formula, system, theory, remark, result
pristine surface of amorphous InGaZnO4, "Cl atom (bonded to Ga of the surface) of reacted Si2Cl6 (split into Cl5Si2 (on O and Zn) and Cl (on Ga)), surface concentration Γ = 0.86 nm⁻²", r²SCAN ΔSCF on r²SCAN+rVV10 geometries, "not checked against measurements; one small patch, and a learned potential made the glass; other products may be lower", Cl 2p3/2 core-electron binding energy shift (ΔCEBE) relative to Cl bound to Si in an isolated Si2Cl6 molecule -1.77 eV; ΔBE_initial(Cl 2p3/2) vs. Cl bonded to Si in Si2Cl6(g) -0.73 eV; Cl 2p3/2 final-state shift (screening part only) vs. Si-bonded Cl in Si2Cl6(g) -1.04 eV
bare Co(0001) slab, "Cl atom (bonded to Mo) of intact adsorbed MoCl5, surface concentration Γ = 1.19 nm⁻²", PBEsol ΔSCF on r²SCAN+rVV10 geometries, "not checked against measurements; at best metastable, as a reacted form is lower; a charge-transfer final state, so the main line may lie higher", Cl 2p3/2 binding energy shift relative to Cl bonded to H in gas-phase HCl (work function of the adsorbate-free surface added) -4.64 eV
α-cristobalite SiO2(101) with 4.9 single silanols per nm², "Cl atom (in Cl3HTa; bonded to Ta; Cl-Ta 2.35 Å; one of 2 alike) of the adsorbed product of the step O-TaCl4* + SiH4 → O-TaHCl3* + SiH3Cl (earlier: TaCl5 binds at O-H and loses Cl as HCl), coverage 0.61 per nm²", r²SCAN ΔSCF on r²SCAN+rVV10 geometries, not checked against measurements; the product may have lower forms, "Cl 2p3/2 CLS w.r.t. site-averaged Ta-bound Cl in TaCl5(g) -1.07 eV; initial-state part of the Cl 2p3/2 shift (relative to Cl bonded to Ta in gaseous TaCl5, the mean over its unlike such atoms) -0.57 eV; final-state (screening) part of the Cl 2p3/2 shift (relative to Cl bonded to Ta in gaseous TaCl5, the mean over its unlike such atoms) -0.50 eV"
clean NiAl(110) slab, "Cl atom (bonded to Al and Ni of the surface) of reacted WCl6 (split into Cl4W (on Al and Ni) and 2 × Cl (on Al and Ni)), surface concentration Γ = 1.08 nm⁻²", r²SCAN ΔSCF on r²SCAN+rVV10 geometries, not checked against measurements; other products may be lower, "Cl 2p3/2 binding energy shift relative to Cl bonded to W in gas-phase WCl6 (work function of the adsorbate-free surface added) -2.25 eV; Cl 2p3/2 BE shift, initial-state part (adsorbate-free surface WF added, reference: Cl bonded to W in gas-phase WCl6) -0.14 eV; final-state relaxation contribution to the Cl 2p3/2 chemical shift from chlorine bonded to tungsten in the free WCl6 molecule, vacuum-referenced by adding the adsorbate-free surface's work function -2.11 eV"
clean RuAl(110) slab, "Cl atom (bonded to Al and 2 Ru of the surface; one of 2 alike) of reacted WCl6 (split into Cl4W (on Al and Ru) and 2 × Cl (on Al and Ru)), surface concentration Γ = 1.00 nm⁻²", RPBE ΔSCF on r²SCAN+rVV10 geometries, not checked against measurements; other products may be lower, Cl 2p3/2 binding energy shift relative to Cl bonded to W in gas-phase WCl6 (work function of the adsorbate-free surface added) -2.16 eV
amorphous Si3N4 with 4.3 NH2 and 4.3 NH per nm², "Cl atom (bonded to Si; accepting an H bond from N; one of 2 alike) of intact adsorbed SiCl4, coverage 0.86 per nm²", HSE06 ΔSCF on r²SCAN+rVV10 geometries, "not checked against measurements; one small patch, and a learned potential made the glass; the surface is metastable, as it has a lower form; a bond of the surface opens", Cl 2p3/2 core-electron binding energy shift (ΔCEBE) relative to Cl bound to Si in an isolated SiCl4 molecule -3.45 eV
pristine surface of amorphous Al2O3, "Cl atom (bonded to Al of the surface) of reacted TiCl4 (split into Cl3Ti (on Al and O) and Cl (on Al)), surface concentration Γ = 0.90 nm⁻²", r²SCAN ΔSCF on r²SCAN+rVV10 geometries, "not checked against measurements; one small patch, and a learned potential made the glass; other products may be lower", Cl 2p3/2 core-electron binding energy shift (ΔCEBE) relative to Cl bound to Ti in an isolated TiCl4 molecule -1.78 eV; ΔBE_initial(Cl 2p3/2) vs. Cl bonded to Ti in TiCl4(g) -1.23 eV; Cl 2p3/2 final-state shift (screening part only) vs. Ti-bonded Cl in TiCl4(g) -0.55 eV
"Mo(110), with half a layer of O in threefold hollows (2×1)", "Cl atom (bonded to Hf, and to 2 Mo of the surface) of intact adsorbed HfCl4, coverage 0.89 per nm²", PBEsol ΔSCF on r²SCAN+rVV10 geometries, "not checked against measurements; at best metastable, as a reacted form is lower", Cl 2p3/2 binding energy shift relative to Cl bonded to Hf in gas-phase HfCl4 (work function of the adsorbate-free surface added) -2.02 eV
bare Al(111) slab, "Cl atom (in Cl2MoO2; bonded to Mo, and to Al of the surface) of reacted MoO2Cl2 (split into ClMo (on Al), 2 × O (on Al) and Cl (on Al)), surface concentration Γ = 0.91 nm⁻²", PBEsol ΔSCF on r²SCAN+rVV10 geometries, not checked against measurements; other products may be lower, Cl 2p3/2 binding energy shift relative to Cl bonded to Mo in gas-phase MoO2Cl2 (work function of the adsorbate-free surface added) -3.59 eV
clean AlN(10-10) slab, "Cl atom (bonded to 2 Al of the surface) of reacted AlCl3 (split into AlCl2 (on Al and N) and Cl (on Al)), surface concentration Γ = 1.08 nm⁻²", HSE06 ΔSCF on r²SCAN+rVV10 geometries, not checked against measurements; other products may be lower, Cl 2p3/2 core-electron binding energy shift (ΔCEBE) relative to Cl bound to Al in an isolated AlCl3 molecule -2.79 eV
bare Ir(111), "Cl atom (in Cl5W; bonded to W, and to Ir of the surface; one of 4 alike) of reacted WCl6 (split into Cl5W (on Ir) and Cl (on Ir)), coverage 0.98 per nm²", PBEsol ΔSCF on r²SCAN+rVV10 geometries, not checked against measurements; other products may be lower, Cl 2p3/2 binding energy shift relative to Cl bonded to W in gas-phase WCl6 (work function of the adsorbate-free surface added) -1.66 eV
pristine C54 TiSi2(001), "Cl atom (bonded to Mo, and to Ti of the surface; one of 2 alike) of intact adsorbed MoO2Cl2, surface concentration Γ = 0.64 nm⁻²", RPBE ΔSCF on r²SCAN+rVV10 geometries, "not checked against measurements; the thin slab distorts; the surface is metastable, as it has a lower form; partly dissociated, with a bond stretched by over 18%; at best metastable, as a reacted form is lower", Cl 2p3/2 binding energy shift relative to Cl bonded to Mo in gas-phase MoO2Cl2 (work function of the adsorbate-free surface added) -4.15 eV
bare Cu(111), "Cl atom (in ClIn; bonded to In) of reacted InCl3 (split into ClIn (on Cu) and 2 × Cl (on Cu)), coverage 1.14 per nm²", r²SCAN ΔSCF on r²SCAN+rVV10 geometries, "not checked against measurements; other products may be lower; a charge-transfer final state, so the main line may lie higher", "Cl 2p3/2 binding energy shift relative to Cl bonded to In in gas-phase InCl3 (work function of the adsorbate-free surface added) -2.98 eV; final-state relaxation contribution to the Cl 2p3/2 chemical shift from chlorine bonded to indium in the free InCl3 molecule, vacuum-referenced by adding the adsorbate-free surface's work function -2.20 eV"
0.25 ML O(hcp)/Ru(0001)-(2×2), "Cl atom (in Cl3Ti; bonded to Ti, and to Ru of the surface; one of 2 alike) of reacted TiCl4 (split into Cl3Ti (on O and Ru) and Cl (on Ru)), surface concentration Γ = 0.99 nm⁻²", PBEsol ΔSCF on r²SCAN+rVV10 geometries, not checked against measurements; other products may be lower, Cl 2p3/2 binding energy shift relative to Cl bonded to Ti in gas-phase TiCl4 (work function of the adsorbate-free surface added) -2.42 eV
hydroxylated wurtzite ZnO(0001) with a bridging OH density of 5.6 × 10¹⁴ cm⁻², "Cl atom (bonded to Zn of the surface; accepting an H bond from O) of reacted SiCl4 (split into Cl3Si (on O) and Cl (on Zn)), surface concentration Γ = 0.92 nm⁻²", HSE06 ΔSCF on r²SCAN+rVV10 geometries, not checked against measurements; the slab has an unscreened polarization field; other products may be lower, Cl 2p3/2 core-electron binding energy shift (ΔCEBE) relative to Cl bound to Si in an isolated SiCl4 molecule -5.51 eV
"bare Si(111), with adatoms and rest atoms (2×2)", "Cl atom (in Cl3Hf; bonded to Hf; one of 3 alike) of reacted HfCl4 (split into Cl3Hf (on Si) and Cl (on Si)), surface concentration Γ = 0.65 nm⁻²", r²SCAN ΔSCF on r²SCAN+rVV10 geometries, not checked against measurements; the real surface's full reconstruction is left out; other products may be lower, Cl 2p3/2 core-electron binding energy shift (ΔCEBE) relative to Cl bound to Hf in an isolated HfCl4 molecule -2.76 eV; ΔBE_initial(Cl 2p3/2) vs. Cl bonded to Hf in HfCl4(g) -0.82 eV; Cl 2p3/2 final-state shift (screening part only) vs. Hf-bonded Cl in HfCl4(g) -1.94 eV